Computed values

crystal & case & functional & remark & ΔE$_{el}$ for the reaction [eV] & reaction free energy ΔG(T = 200 °C, p$_{i}$ = 1 bar for each gas) [eV] & reaction free energy ΔG(T = 300 °C, p$_{i}$ = 1 bar for each gas) [eV] & reaction free energy ΔG(T = 400 °C, p$_{i}$ = 1 bar for each gas) [eV] \\
\hline
reaction Cu(hfac)2(g) + SiH(CH3)3(g) → Cu(s) + Si(CH3)3(OC(CF3)(CHC(CF3)(O)))(g) + Hhfac(g) & Hhfac: hexafluoroacetylacetone (enol), hfac: hexafluoroacetylacetonate & rev-vdW-DF2 & this method missed its lab check, putting depositions too far uphill & -1.58 & -1.68 & -1.71 & -1.75 \\
the reaction MoCp2Cl2(g) + CH3OH(g) → Mo(s) + 2 CpH(g) + CO(g) + 2 HCl(g) & - & r2SCAN+rVV10//rev-vdW-DF2 & this method missed its lab check, putting depositions too far uphill & 3.16 & 0.55 & 0.09 & -0.36 \\
the reaction 5 TiCl4(g) + 13 SiH3N(CH3)2(g) → Ti5Si3(s) + 13 CH3NCH2(g) + 10 SiCl2(g) + 26 H2(g) & - & RPBE//rev-vdW-DF2 & this method missed its lab check, putting depositions too far uphill & 31.91 & 9.10 & 5.08 & 1.02 \\
reaction Cu(hfac)(vtms)(g) + 2 Al(CH3CH(CH2)CH3)3(g) → CuAl2(s) + vtms(g) + 3/5 CF2CCHCCF(g) + 11/10 CH3CH(CH3)CH3(g) + 49/10 CH3C(CH2)CH3(g) + 2 CO(g) + 21/5 HF(g) & hfac: hexafluoroacetylacetonate, vtms: vinyltrimethylsilane, SiC5H12 & rev-vdW-DF2 & this method missed its lab check, putting depositions too far uphill & 5.43 & -3.51 & -5.22 & -6.93 \\
the reaction Sc(Me-amd)Cp2(g) + SiH4(g) → ScSi(s) + 5/2 CpH(g) + 3/2 HCN(g) + 13/4 H2(g) + 1/4 N2(g) & Me-amd: N,N'-dimethylacetamidinate & RPBE//rev-vdW-DF2 & this method missed its lab check, putting depositions too far uphill & 4.75 & 0.59 & -0.15 & -0.89 \\
net reaction WCl6 (gas) + 2 (CH3)2NNH2 (gas) ⟶ W (solid) + 2 CH3NCH2 (gas) + N2 (gas) + 6 HCl (gas) & - & r2SCAN+rVV10//rev-vdW-DF2 & this method missed its lab check, putting depositions too far uphill & 2.62 & -2.43 & -3.31 & -4.19 \\
reaction Zr(CH3O)(MeCp)2(CH3)(g) + 3 Al(CH3)3(g) → ZrAl3(s) + 7/3 cyclo[C(CH2)CHCHCHCH](g) + CO(g) + 1/2 H2(g) + 8 CH4(g) & - & r2SCAN+rVV10//rev-vdW-DF2 & this method missed its lab check, putting depositions too far uphill & 2.32 & -1.99 & -2.81 & -3.62 \\
the reaction 5 Ta(CH3)3Cl2(g) + 25/3 NH3(g) → Ta5N6(s) + 7/6 N2(g) + 15 CH4(g) + 10 HCl(g) & - & rev-vdW-DF2 & this method missed its lab check, putting depositions too far uphill & -11.41 & -18.43 & -19.61 & -20.77 \\
the reaction Rh(cod)Cp(g) + 5/4 CH3OH(g) → Rh(s) + 13/8 cod(g) + 5/4 HCHO(g) & cod: 1,5-cyclooctadiene & RPBE//rev-vdW-DF2 & this method missed its lab check, putting depositions too far uphill & 0.62 & 0.03 & -0.09 & -0.20 \\
reaction Ni(iPr-amd)2(g) + 1/3 Si3H8(g) → NiSi(s) + 2 CH3CH(CH3)NCHCH3(g) + 4/3 CH3CCH(g) + 2 HCN(g) + 11/3 H2(g) & iPr-amd: N,N'-diisopropylacetamidinate & r2SCAN+rVV10//rev-vdW-DF2 & this method missed its lab check, putting depositions too far uphill & 6.45 & -0.09 & -1.25 & -2.40 \\
reaction Co(iPr-dad)2(g) + 2/3 Si3H8(g) → CoSi2(s) + 4 CH3CCH(g) + 4 HCN(g) + 26/3 H2(g) & iPr-dad: 1,4-diisopropyl-1,4-diazabutadiene & RPBE//rev-vdW-DF2 & this method missed its lab check, putting depositions too far uphill & 11.66 & -0.82 & -2.98 & -5.16 \\
reaction Pt(CH3)2(CO)2(g) + 1/3 H2(g) → Pt(s) + 1/3 C2H4(g) + 2 CO(g) + 4/3 CH4(g) & - & RPBE//rev-vdW-DF2 & this method missed its lab check, putting depositions too far uphill & 0.11 & -1.35 & -1.64 & -1.91 \\
reaction Ti(CH3)2Cp2(g) + NH3(g) → TiN(s) + 2 CpH(g) + CH3(g) + CH4(g) & - & RPBE//rev-vdW-DF2 & this method missed its lab check, putting depositions too far uphill & -0.19 & -1.85 & -2.15 & -2.43 \\
the reaction 3/4 Pt(s) + N2O(g) → 1/4 Pt3O4(s) + N2(g) & - & optB88-vdW//rev-vdW-DF2 & not checked against measurements & -1.43 & -1.39 & -1.37 & -1.36 \\
reaction Ru(acac)2(CO)2(g) + 3 [AlH(CH3)2]2(g) → RuAl6(s) + 2 CH3CCC(CH3)O(g) + 2 CO(g) + H2(g) + 10 CH3(g) + 2 CH4(g) + 2 H2O(g) & acac: acetylacetonate & r2SCAN+rVV10//rev-vdW-DF2 & this method missed its lab check, putting depositions too far uphill & 21.12 & 9.69 & 7.54 & 5.41 \\
reaction Ru(chd)(CO)3(g) + 2 O2(g) → Ru(s) + C6H6(g) + 3 CO2(g) + H2O(g) & chd: 1,3-cyclohexadiene & rev-vdW-DF2 & this method missed its lab check, putting depositions too far uphill & -9.40 & -10.47 & -10.69 & -10.92 \\